Computed values

1. TaV$_2$B$_6$ (space group #166): r2SCAN speed of sound (longitudinal, polycrystalline) 8.901 km/s, polycrystalline transverse sound velocity 5.521 km/s, Debye temperature derived from elastic moduli 895.4 K
2. B$_4$AlSb$_3$As$_2$ (space group #44): PET-OMAD-S (machine-learned potential) speed of sound (longitudinal, polycrystalline) 5.711 km/s, polycrystalline transverse sound velocity 3.342 km/s, Debye temperature derived from elastic moduli 422.6 K
3. ordered Cs$_{0.25}$Rb$_{0.75}$Cl (space group #229): PBEsol speed of sound (longitudinal, polycrystalline) 3.114 km/s, polycrystalline transverse sound velocity 1.779 km/s, Debye temperature derived from elastic moduli 188.0 K
4. CaCdSn$_2$O$_6$ (space group #146): PBE speed of sound (longitudinal, polycrystalline) 5.677 km/s, polycrystalline transverse sound velocity 2.903 km/s, Debye temperature derived from elastic moduli 404.1 K
5. zinc-blende cadmium(II) telluride: SevenNet-l3i5 (machine-learned potential) speed of sound (longitudinal, polycrystalline) 3.054 km/s, polycrystalline transverse sound velocity 1.454 km/s, Debye temperature derived from elastic moduli 147.0 K [experiment: longitudinal speed of sound 3.08 km/s, transverse speed of sound 1.7 km/s (zincblende, 300 K), Debye temperature 163 K (zinc blende, from elastic constants)]
6. Al3In3SbAs4P (space group Cm): SevenNet-0 (machine-learned potential) speed of sound (longitudinal, polycrystalline) 4.310 km/s, polycrystalline transverse sound velocity 2.219 km/s, Debye temperature derived from elastic moduli 247.0 K
7. Si$_3$As$_4$ (space group #215): PBE speed of sound (longitudinal, polycrystalline) 5.151 km/s, polycrystalline transverse sound velocity 3.069 km/s, Debye temperature derived from elastic moduli 360.4 K
8. Ga$_6$P$_3$SbAs$_2$ (space group #6): MACE-MPA-0 (machine-learned potential) speed of sound (longitudinal, polycrystalline) 4.971 km/s, polycrystalline transverse sound velocity 2.772 km/s, Debye temperature derived from elastic moduli 322.7 K
9. cubic gallium monoarsenide: PBEsol speed of sound (longitudinal, polycrystalline) 4.895 km/s, polycrystalline transverse sound velocity 2.849 km/s, Debye temperature derived from elastic moduli 332.5 K [experiment: longitudinal speed of sound 5.2 km/s (293 K), transverse speed of sound 3.35 km/s (300 K), Debye temperature 344 K (zincblende, 300 K)]
10. Cd$_4$S$_3$O (space group #215): PBE+D3(BJ) speed of sound (longitudinal, polycrystalline) 4.008 km/s, polycrystalline transverse sound velocity 1.523 km/s, Debye temperature derived from elastic moduli 181.3 K
11. AlGa$_5$P$_2$As$_4$ (space group #1): PET-OMat-S (machine-learned potential) speed of sound (longitudinal, polycrystalline) 5.176 km/s, polycrystalline transverse sound velocity 3.035 km/s, Debye temperature derived from elastic moduli 353.6 K
12. Cs3RbF4 (space group Pm-3m): r2SCAN speed of sound (longitudinal, polycrystalline) 3.052 km/s, polycrystalline transverse sound velocity 1.585 km/s, Debye temperature derived from elastic moduli 178.0 K
13. B$_8$AsP$_3$Sb$_4$ (space group #119): MACE-MPA-0 (machine-learned potential) speed of sound (longitudinal, polycrystalline) 6.237 km/s, polycrystalline transverse sound velocity 3.107 km/s, Debye temperature derived from elastic moduli 418.9 K
14. SnCSi$_{22}$ (space group #1): GFN1-xTB (tight binding) speed of sound (longitudinal, polycrystalline) 7.920 km/s, polycrystalline transverse sound velocity 4.409 km/s, Debye temperature derived from elastic moduli 528.9 K
15. Zn3CdSe4 (space group P-43m): PET-OMAD-S+D3(BJ) (machine-learned potential) speed of sound (longitudinal, polycrystalline) 4.142 km/s, polycrystalline transverse sound velocity 2.075 km/s, Debye temperature derived from elastic moduli 243.8 K
16. In3GaAl2As6 (space group Pm): PET-OMat-S (machine-learned potential) speed of sound (longitudinal, polycrystalline) 4.467 km/s, polycrystalline transverse sound velocity 2.515 km/s, Debye temperature derived from elastic moduli 279.3 K
17. zinc-blende indium monoarsenide: PBE (remark: doubtful: the k-mesh, or the interpolation on it, may be too coarse) speed of sound (longitudinal, polycrystalline) 3.778 km/s, polycrystalline transverse sound velocity 1.952 km/s, Debye temperature derived from elastic moduli 209.5 K [experiment: longitudinal speed of sound 4.2 km/s, transverse speed of sound 2.35 km/s, Debye temperature 248 K (cubic, 300 K)]
18. Al$_6$AsP$_3$Sb$_2$ (space group #5): PBEsol speed of sound (longitudinal, polycrystalline) 5.986 km/s, polycrystalline transverse sound velocity 3.322 km/s, Debye temperature derived from elastic moduli 384.4 K
19. zinc-blende GaSb (space group F-43m): PET-OMat-S (machine-learned potential) speed of sound (longitudinal, polycrystalline) 4.028 km/s, polycrystalline transverse sound velocity 2.391 km/s, Debye temperature derived from elastic moduli 253.7 K [experiment: longitudinal speed of sound 4.26 km/s (298 K), transverse speed of sound 2.52 km/s, Debye temperature 266 K (zincblende, 300 K)]
20. CoAgAl (space group #156): PBE speed of sound (longitudinal, polycrystalline) 4.728 km/s, polycrystalline transverse sound velocity 2.268 km/s, Debye temperature derived from elastic moduli 311.2 K
21. ordered Zn0.25Cd0.75S0.25Se0.25Te0.5 (space group Pmm2): PBE speed of sound (longitudinal, polycrystalline) 3.518 km/s, polycrystalline transverse sound velocity 1.758 km/s, Debye temperature derived from elastic moduli 188.4 K
22. coloradoite (mercury(II) telluride): PBE+D4 (remark: doubtful) speed of sound (longitudinal, polycrystalline) 2.622 km/s, polycrystalline transverse sound velocity 1.108 km/s, Debye temperature derived from elastic moduli 113.3 K [experiment: longitudinal speed of sound 2.76 km/s (298 K), Debye temperature 142 K (sphalerite, 0 K)]
23. GaB$_3$P$_4$ (space group #215): PBEsol speed of sound (longitudinal, polycrystalline) 9.122 km/s, polycrystalline transverse sound velocity 5.690 km/s, Debye temperature derived from elastic moduli 783.9 K
24. Ga$_3$AlInAsSb$_4$ (space group #8): PET-OMat-S (machine-learned potential) speed of sound (longitudinal, polycrystalline) 3.967 km/s, polycrystalline transverse sound velocity 2.274 km/s, Debye temperature derived from elastic moduli 242.6 K
25. beta-mercury(II) sulfide: LDA (remark: doubtful) speed of sound (longitudinal, polycrystalline) 3.311 km/s, polycrystalline transverse sound velocity 1.330 km/s, Debye temperature derived from elastic moduli 153.7 K [experiment: HgS (cinnabar, P3121): longitudinal speed of sound 2.4 km/s, transverse speed of sound 1.27 km/s; HgS (phase not stated): Debye temperature 152 K (calorimetric, extrapolated to 0 K)]
26. In$_4$Ga$_4$AsP$_7$ (space group #6): PET-OMAD-S+D3(BJ) (machine-learned potential) speed of sound (longitudinal, polycrystalline) 5.040 km/s, polycrystalline transverse sound velocity 2.723 km/s, Debye temperature derived from elastic moduli 321.4 K
27. rubidium hexaiodoplatinate(IV) (Rb$_2$PtI$_6$) (space group #225): PBEsol speed of sound (longitudinal, polycrystalline) 1.940 km/s, polycrystalline transverse sound velocity 1.027 km/s, Debye temperature derived from elastic moduli 101.3 K
28. zinc-blende CdS (space group F-43m): Stillinger-Weber (force field) speed of sound (longitudinal, polycrystalline) 4.913 km/s, polycrystalline transverse sound velocity 2.937 km/s, Debye temperature derived from elastic moduli 331.6 K [experiment: CdS (P63mc): longitudinal speed of sound 4.5 km/s (300 K); CdS (hexagonal, point group 6mm, P63mc): transverse speed of sound 1800 m/s (single crystal, shear mode); CdS (wurtzite, P63mc): Debye temperature 219 K (0 K)]
29. AsP$_2$N$_5$ (space group #8): PBEsol speed of sound (longitudinal, polycrystalline) 7.384 km/s, polycrystalline transverse sound velocity 4.636 km/s, Debye temperature derived from elastic moduli 702.5 K
30. Sn3SiGe2N8 (space group Pm): MACE-MPA-0+D3(BJ) (machine-learned potential) speed of sound (longitudinal, polycrystalline) 6.288 km/s, polycrystalline transverse sound velocity 2.803 km/s, Debye temperature derived from elastic moduli 388.7 K
31. AlIn$_5$P$_3$As$_3$ (space group #8): PET-OMat-S (machine-learned potential) speed of sound (longitudinal, polycrystalline) 4.494 km/s, polycrystalline transverse sound velocity 2.506 km/s, Debye temperature derived from elastic moduli 277.1 K
32. diamond-cubic germanium (space group #227): Tersoff (force field) speed of sound (longitudinal, polycrystalline) 5.359 km/s, polycrystalline transverse sound velocity 3.296 km/s, Debye temperature derived from elastic moduli 382.9 K [experiment: longitudinal speed of sound 5.41 km/s, transverse speed of sound 3.26 km/s, Debye temperature 375 K (single crystal, from elastic constants, measured elastic constants)]